Calculations on the neutral bismuth vacancy (VBi) (site 2 of 2) in a sheet of GeBi2Te4 (supercell of 28 atoms at an in-plane biaxial strain of +1%, chemical potentials of the pure elements) with GGA-PBEsol yield a ΔE_f of 2.15 eV.

Calculations on trigonal Al4Li5 (10-10) in P-3m1, no. 164 (t_film = 11.5 Å) with PBE+D3(BJ) yield a density of states N(E) averaged over approximately E_F ± 0.2 eV of 0.293 states/eV per atom.

Calculations on a neutral Na vacancy in ferruccite (NaBF4) in Cmcm (36-atom cell) with GGA-PBEsol (remark: doubtful) yield a net spin magnetic moment per cell of 0.308 μB and a largest on-site spin moment of 0.074 μB.

Calculations on a 2D form of monoclinic PtSnSe4 in P21/m, no. 11 (2L) with HSE06@PBE yield an electron affinity (EA) of 4.55 eV.

Calculations on hexagonal MoTaSe4 in P-6m2, no. 187 with PBE+D3(BJ) yield a density of states N(E) averaged over approximately E_F ± 0.4 eV of 0.364 states/eV per atom.

Calculations on the (100) surface of NiAgIn4 in I422 (6.8 Å film) with GGA-PBE yield a ⟨d_NN⟩ of 2.665 Å, an extent of the slab's atomic coordinates along the surface normal of 5.795 Å and a minimum distance between any two atoms of 2.622 Å.

Calculations on BC8 silicon (110) (9.4 Å thick hydrogen-passivated film) with DFT-LDA yield an electron affinity (EA) of 4.14 eV.

With DFT-LDA, we obtain for a (110)-oriented film of AlPt (thickness t ≈ 13 Å) a density of states N(E) averaged over approximately E_F ± 0.2 eV of 0.355 states/eV per atom.

Calculations on the (110) surface of CuAl7 in Pmmm (9.1 Å film) with GGA-PBEsol yield a surface energy of 0.97 J m⁻².

Calculations on the (001) surface of SiGe in C2/c (11.1 Å film, hydrogen-capped) with GGA-PBE yield an electron affinity (EA) of 3.68 eV.

Calculations on trigonal MoCrCN in P3m1, no. 156 with SevenNet-l3i5 (machine-learned potential) yield an average volume per atom of 9.7 Å³ per atom.

With GGA-PBEsol, we obtain for sulfur-site nitrogen (NS) (3-fold site) in monoclinic MgSr2B2S6 in C2/m, no. 12 (1 in every 18 substituted) a net spin magnetic moment per cell of 1 μB and a largest on-site spin moment of 0.315 μB.

Calculations on a 2D form of monoclinic SnGeSe2 in P21/m, no. 11 (1-layer slab) with rev-vdW-DF2 yield an electron affinity (EA) of 4.12 eV.

Calculations on Fe substituting for Ru in RuB2 in Pmmn (1 in 8) with r²SCAN yield a substitution energy E_sub of 0.79 eV.

With MACE-MPA-0 (machine-learned potential), we obtain for orthorhombic WNb2TaO8 in Cmm2, no. 35 (remark: doubtful: it relaxed to a cell whose proportions differ from the given one's by over 8%) a compression modulus of 171 GPa.

Calculations on monoclinic VTaCdO6 (010) in Cm, no. 8 (t_film = 7.4 Å) with GGA-PBE yield an electron affinity (EA) of 4.41 eV.